| formula | symmetry | case | method | remark | result |
|---|---|---|---|---|---|
| clean Ru(0001) surface | - | C atom (bonded to 3 H and Hf, and to 3 Ru of the surface) of intact adsorbed Hf(MeCp)2Me(OMe), surface coverage 0.63 nm⁻² | r²SCAN on r²SCAN+rVV10 geometries | partly dissociated, with a bond stretched by over 18%; at best metastable, as a reacted form is lower | ground-state partial charge on C from Bader analysis -0.40 e; Q_Bader of C (final state, incl. core-hole charge) -1.12 e; extra electrons in the adsorbate's Bader volumes with the core hole relative to the ground state (overestimate of charge transfer) 0.77 |
| bare monoclinic HfO₂(1̄11) | - | reaction SiH(NMe2)3 → SiH(NMe2)2* + NMe2* (dissociative adsorption), periodic surface cell, 1.31 nm² | r²SCAN+rVV10 | not checked against measurements | reactant adsorption energy (negative if bound) -1.98 eV; E_rxn (product vs. separated reactants) -2.16 eV; reaction energy at the most stable site found, from separated reactants to product -2.77 eV |
| hexagonal La2O3 | P-3m1 | C on O's site, net spin 0 μB at charge +6 and 1 μB at charge +5, in a metastable form at charge +5 | DD-r²SCAN | it has rearranged away from the named sites; one charge is never the lowest (negative U); an unsure charge correction; such values missed their lab check | E_rel (q = +6, from the q = +5 geometry) 1.12 eV; E_rel (q = +5, from the q = +6 geometry) 1.23 eV |
| tetragonal SrTiO3 | I4/mcm | Ag on Ti's site, charge -3, atom: Ti with 6 O at 1.78 to 2.05 Å, 3.9 Å from the defect | r²SCAN ΔSCF | such values missed their lab check, which had only other elements; less sure, as charge may have moved towards the hole | Ti 2p core-level binding energy shift from the defect-free crystal -0.75 eV; final-state term of the Ti 2p CLS (referenced to the defect-free bulk) -0.14 eV |
| step AlI* → Al* + I* on the Al/Co-terminated CoAl(110) surface with an O precoverage of 6.6 nm⁻² | - | cell cross-section 0.91 nm^2 | r²SCAN+rVV10//rev-vdW-DF2 | the same calculation in rev-vdW-DF2 missed its lab check on clean surfaces' barriers; the energy of spin polarization is rev-vdW-DF2's; the slab's lower magnetic state isn't used | transition-state energy relative to the adsorbed reactant 0.89 eV; Ea,rev (from separately adsorbed products) 0.51 eV |
| gas-phase dissociative ionization Ru(CO)₄(py) + e⁻ → Ru(CO)₄⁺ + C5H5N + 2 e⁻ | - | py: pyridine | r²SCAN-D4//ωB97X-D3(BJ) | not checked against measurements | thermochemical threshold at 0 K 8.86 eV |
| Nb-doped α-Ga₂O₃ (R-3c) with 3.12% of the Ga sites substituted (1.3×10²¹ cm⁻³) | - | non-SOC calculation, ordered array of neutral impurities, host at its undoped r2SCAN lattice constants | LAK on r²SCAN geometries | not checked against measurements | CB group velocity divided by that of the pristine host, corrected for supercell folding and taken at the level one electron per impurity atom would reach 0.98; Bloch spectral weight of the unfolded CB where EF would lie if each dopant donated one electron 95 %; Nb character of the conduction band at the Fermi level corresponding to one electron per dopant 1.6 %; wavefunction weight of the undoped conduction band on the replaced atom, at the nominal Fermi level for one electron per impurity atom 1.7 % |
| clean GaN(101̄0) (ε∥ = −1.5%) | - | reaction NH3(g) → NH2* + H* (dissociative adsorption; NH2 goes to the Ga atom and H to the N atom) at two bonded surface atoms (bare Ga and bare N), periodic surface cell, 1.28 nm² | r²SCAN+rVV10 | - | zero-point correction to Ea from the adsorbed state -0.14 eV; zero-point vibrational contribution to the energy of the activated complex, relative to the separated reactants -0.02 eV; zero-point correction to E_ads before reaction 0.12 eV |
| Si diffusion along the coincidence interface of Rh(111) with Si-terminated 3C-SiC(111) | - | matched at 4:3 surface cells, rotated by 30°, SiC strained by 0.7% and 0.7% | PBEsol | the same calculation in r2SCAN missed its lab check; an idealized interface | energy penalty for substitutional occupancy by Si relative to its most stable state there 0.00 eV; energy of the Si–vacancy complex on Rh sites above the most stable Si configuration there 1.55 eV; ΔE_int for Si (interstitial or interstitialcy, relative to the most stable Si state there) 2.41 eV |
| amorphous InGaZnO_x (In/Ga/Zn molar ratio 1/3/6) | - | Zn atom (bonded to 4 O; 2.50 Å from the defect) at interstitial H (charge +1; as a hydroxyl; nearest metals Zn at 2.4 Å, Zn at 2.4 Å, Zn at 2.5 Å, Ga at 2.6 Å and Zn at 2.6 Å) | r2SCAN | not checked against measurements; a learned potential made the glass; without the cell's charged background, about 0.2 eV higher per unit of positive charge; with the core hole its sign may differ | initial-state Zn 1s core-level binding energy shift relative to the Zn average in the defect-free film -0.17 eV; Zn 1s BE shift (initial state only, same atom, defective minus pristine) -0.14 eV |
| SiH₃-SiH₃ + F⁻ in water, Si-Si bond cleavage (cluster model of silicon) | - | A-type (associative) path, +1 explicit H2O, 1 M etchant | r²SCAN-D4/SMD//B3LYP-D4 | this method missed its lab check; the change with temperature is unreliable; rough, as its top isn't a saddle; with so few waters the barrier may be far off | log10 of the pseudo-first-order Eyring rate constant per bond in s⁻¹ at 80 °C and 1 mol/L etchant 4.3 |
| InGaZnO4 | P2/m | W on In's site next to Zn on Ga's site, Ga and Zn ordered in rows, charge 0, spin 1, on the In site with 6 O at a mean 2.19 Å, about Cs symmetry, nucleus: Zn with 4 O at 1.93 to 2.05 Å, 3.56 Å from the atom with the most spin, mean of 2 alike | HSE06 | sensitive to the k-mesh; the isotropic part lacks core polarization | smallest-magnitude principal value of the ⁶⁷Zn hyperfine tensor 2.47 MHz; intermediate-magnitude principal value of the ⁶⁷Zn hyperfine tensor 2.54 MHz; zinc-67 hyperfine interaction along the principal axis of strongest coupling 3.03 MHz |
| polar orthorhombic (Pca21) ZrO2 with Zn on 3.12% of the cation sites and compensating vacancies on 1.56% of the O sites | - | (001) film at -2% biaxial strain, one quasi-random Zr31ZnO63 cell, uniform polarization reversal with the polar and spacer layers swapping roles | HSE06 on r²SCAN+rVV10 geometries | - | calculated bandgap energy (at the transition state) 5.22 eV |
| H interstitial in amorphous In-Ga-O (In:Ga = 2:1) | - | structure 4, 180 atoms per cell | DD-PBE0 + transition-state theory with r²SCAN prefactors | a learned potential made the glass; the activation energy is too high, to judge by measurements | Ea(D) of the defect (q = +1, 100–400 °C) 1.09 eV; log10 D0 (cm²/s), q = +1, 100–400 °C -2.5 |
| In-Zn-O in the amorphous phase (In:Zn at. ratio 2:1) | - | O atom (neighbours Zn at 1.94 Å (which has 4 O), In at 2.15 Å (6 O), In at 2.19 Å (6 O), In at 2.42 Å (6 O)), defect-free quenched configuration #1, spectral broadening 1 eV, measured ZnO peak used as the energy calibration standard | LAK with a full core hole on r²SCAN geometries | such values missed their lab check; a learned potential made the glass | O K-edge absorption onset at a cross section of 0.25 Mb 531.71 eV; center of gravity of the O K-edge absorption from 528 to 548 eV 537.99 eV; location of the 1st of 3 maxima in the O K-edge absorption cross-section 533.5 eV; E_peak (O K-edge XAS, 2nd of 3 peaks) 537.2 eV; energy of the 3rd of 3 peaks in the O K-edge XAS spectrum 546.4 eV |
| CaF2(111) | - | reaction Ca* + 2 F* + 2 HI(g) → Ca vacancy + CaI2(g) + 2 HF(g) at a top Ca atom (originally bonded to 7 F), 1.52 nm² cell | r²SCAN+rVV10 | this method missed its lab check on which materials etch | overall reaction energy per atom removed 5.95 eV |
| amorphous InGaZnO_x (In/Ga/Zn molar ratio 1/4/1) | - | O atom (bonded to 2 Ga and 1 Zn; 3.15 Å from the defect) at an O vacancy with one H 2.5 Å away (charge +1; as H on metal; the missing O was bonded to 3 Ga; the metals nearest to the vacant site are Ga at 1.8 Å, Ga at 2.2 Å, Ga at 2.3 Å, Zn at 2.8 Å and Ga at 3.1 Å) | HSE06 on r²SCAN geometries | such values missed their lab check; a learned potential made the glass | electric quadrupole coupling constant C_Q of the O-17 nucleus 5.31 MHz |
| hydroxylated (1̄11) face of monoclinic-phase ZrO₂ bearing 4.5 bridging OH groups per square nanometer | - | surface Zr atom (bonded to 6 O, and to O of the adsorbate; 1.3 Å below the adsorbate-free surface's top heavy atom) beside the adsorbed product of the step O-Hf(NMe2)3* + H2O → O-Hf(NMe2)2(OH)* + HNMe2 (earlier: Hf(NMe2)4 binds at O-H and loses NMe2 as HNMe2), surface coverage 0.75 nm⁻² | r²SCAN on r²SCAN+rVV10 geometries | the product may have lower forms | ground-state partial charge on Zr from Bader analysis 2.68 e |
| anatase (TiO₂) | - | N_O, spin state with total moment 0 μB for defect charge +1 and 1 μB for defect charge 0, metastable form of the defect at charge +1 | DD-r²SCAN | one charge is never the lowest (negative U); a lower electronic state was found; such values missed their lab check | PL FWHM (0 K, electron capture, initial charge +1) 0.58 eV |
| rutile GeO₂ | P4₂/mnm | Be_Ge | r2SCAN | - | d_min(Be–O), q = 0 1.62 Å; off-center displacement of Be (charge state 0) 0.44 Å; d_min(Be–O), q = -1 1.83 Å; off-center displacement of Be (charge state -1) 0.02 Å; d_min(Be–O), q = -2 1.83 Å; off-center displacement of Be (charge state -2) 0.03 Å |
| Cu₂O | Pn3̄m | Cl_O–N_O, most stable configuration of each charge state | HSEsol | not checked against measurements | relaxation volume of the defect with charge 0 12.7 Å3; lowest (most negative or least positive) strain derivative of the formation energy among defect orientations, (001) biaxial tension, q = 0 -56 meV/%; (dE_f/dε_∥)_max over orientations, (001) biaxial strain, tension positive, q = 0 -11 meV/%; strain derivative of the defect formation energy for uniaxial stress along [110] (tensile strain positive), charge state 0, minimum over defect orientations -24 meV/%; strain sensitivity of the defect formation energy under [110] uniaxial tensile stress, signed maximum over orientations (q = 0) -2 meV/% |
| hydroxylated α-cristobalite SiO₂(101) (single silanols, 4.9 OH/nm²) | - | band of the O-H stretch of OH bonded to Hf and Si (one mode per cell) at the reacting site after the step O-HfCl3* + O → O-HfOCl2* + Cl (earlier: HfCl4 binds at O-H and loses Cl as HCl), supercell cross-section 1.6 nm² | PBEsol | not checked against measurements; the product may have lower forms | integrated IR absorption intensity per cell, polarised along the surface normal 6.0 km/mol |
| amorphous In-Ga-Zn oxide (In:Ga:Zn = 2:1:2) | - | O atom (bonded to 2 In and 1 Ga; 3.10 Å from the defect) at an O vacancy holding two H (charge +2; as one H on metal and a hydroxyl; the missing O was bonded to 1 In, 1 Ga and 1 Zn; nearest metals Ga at 1.7 Å, In at 2.3 Å, Zn at 2.4 Å, In at 3.3 Å and Zn at 3.4 Å) | HSE06 on r²SCAN geometries | such values missed their lab check; a learned potential made the glass | electric quadrupole coupling constant C_Q of the O-17 nucleus 5.43 MHz |
| zircon-type HfSiO₄ | - | vanadium-for-Hf substitution, spin state with total moment 2 μB for defect charge -1 and 3 μB for defect charge -2 | r2SCAN | such values missed their lab check | E_rel (q = -1, from the q = -2 geometry) 1.11 eV; SHR in charge state -1, from the geometry of charge state -2 24; effective mode energy in charge state -1, one-dimensional -1/-2 configuration coordinate 38 meV; E_rel (q = -2, from the q = -1 geometry) 1.21 eV; SHR in charge state -2, from the geometry of charge state -1 29; effective mode energy in charge state -2, one-dimensional -1/-2 configuration coordinate 35 meV |
| the reaction NiCp(NO)* → Ni(Cp)* + NO* on Al/Ni-terminated NiAl(110) precovered with 2.1 CH3CH(CH2)CH3 per nm² | - | 0.94 nm² cell | harmonic transition-state theory on r²SCAN+rVV10//rev-vdW-DF2 | the same calculation in rev-vdW-DF2 missed its lab check on clean surfaces' barriers; may be too fast, as any rise to the separated fragments isn't counted | log10 k_fwd (s⁻¹) at 200 °C 3.7; log10 k_fwd (s⁻¹) at 300 °C 5.4; log10 k_fwd (s⁻¹) at 400 °C 6.6; log10 of the reactive sticking probability at 300 °C, assuming no blocking by the layer 0.0 |
| α-Al₂O₃ | R3̄c | Ge_Al–Zn_Al, charge +1, spin 1/2, about C1 symmetry, nucleus: Zn with 6 O at 1.92 to 2.18 Å, part of the defect, 2.08 Å from the atom with the most spin | r²SCAN on HSE06 geometries | - | ⁶⁷Zn quadrupolar coupling constant CQ -32.2 MHz; integrated spin magnetization in the atom's Voronoi volume 0.142 electrons |
| amorphous InGaZnO_x (In/Ga/Zn molar ratio 4/2/3) | - | Zn atom (with a share of the trapped electrons; neighbours O at 1.94 and 2.05 Å; H at 1.69 Å; nearest metal Ga at 2.46 Å; 1.45 Å from the defect) at an O vacancy with one H 2.2 Å away (charge -1; as H on metal; the missing O was bonded to 1 In, 1 Ga and 2 Zn; the metals nearest to the vacant site are Zn at 1.4 Å, Ga at 1.5 Å, Zn at 2.0 Å, In at 2.4 Å and Zn at 3.4 Å) | HSE06 ΔSCF on r²SCAN geometries | not checked against measurements; a learned potential made the glass; it may ionize in a larger cell; metals trap two of the electrons, and in HSE06 such forms are almost never as stable as charge +1; without the cell's charged background, about 0.2 eV higher per unit of positive charge | Zn 2p core-level binding energy shift relative to the Zn average in the defect-free film 0.10 eV |
| amorphous InGaZnO_x (In/Ga/Zn molar ratio 3/2/1) | - | In atom (bonded to 5 O; 2.55 Å from the defect) at an O vacancy (charge +2; the missing O was bonded to 2 In, 1 Ga and 1 Zn; nearest metals In at 2.4 Å, In at 2.5 Å, Ga at 2.6 Å, Zn at 2.9 Å and Zn at 3.0 Å) | r2SCAN | such values missed their lab check, which had only other elements; a learned potential made the glass | C_Q(¹¹⁵In) -275 MHz; ηQ 0.83 |
| molybdenite (MoS₂) | P6₃/mmc | K_Mo | DD-RSH-CAM | a lower state may be missing | lowest stable charge state q -2 e |
| reaction IrF* → Ir* + F* on Al/Ir-terminated IrAl(110) precovered with 15.6 Al per nm² | - | cell cross-section 1.02 nm^2 | harmonic transition-state theory on RPBE//rev-vdW-DF2 | the surface itself rearranges; no saddle, as the path falls straight to the products | log₁₀(k_−1/s⁻¹), reverse step, per site with θ = 1 for each reacting adsorbate, T = 300 °C 2.1 |
| amorphous InGaZnO_x (In/Ga/Zn molar ratio 1/1/2) | - | metal with a share of the trapped electrons at interstitial H (charge -1; with two electrons trapped on metals) | HSE06 ΔSCF on r²SCAN geometries | not checked against measurements; a learned potential made the glass; without the cell's charged background, about 0.2 eV higher per unit of positive charge; some sites may ionize in a larger cell; most sites include a lasting rearrangement of the glass; most sites are probably less stable than at charge +1 | site-averaged Zn 2p CLS (11 Zn sites, site BE minus mean Zn BE in the defect-free film) -0.05 eV; minimum Zn 2p core-level shift (CLS) across 11 Zn sites, referenced to the mean Zn binding energy in the defect-free film -0.61 eV; Eb(Zn 2p, highest of 11 Zn sites) − Eb(Zn 2p, defect-free film mean) 0.35 eV |
| h-BN | P63/mmc | Be on B's site next to C on N's site, at the measured lattice, charge +1, spin 1/2, about Cs symmetry, nucleus: B with 3 N at 1.44 to 1.46 Å, 1.46 Å from the atom with the most spin, mean of 2 alike, the higher in isotropic coupling's size of 2 such | HSE06 | in a test radical the isotropic part was over 25% off the all-electron value | A(¹¹B) principal value (smallest in magnitude) -6.05 MHz; ¹¹B principal hyperfine component A2 (intermediate in magnitude) -15.5 MHz; largest-magnitude principal value of the ¹¹B hyperfine tensor -16.9 MHz; core-polarization contribution to the ¹¹B isotropic hyperfine coupling constant 0.65 MHz |